Computed values

rev-vdW-DF2 run on Pt(111) with adsorbed CH3CHC (remark: this method missed its lab check) finished: reaction energy of formation from gaseous CH4 and gaseous H2 = 1.97 eV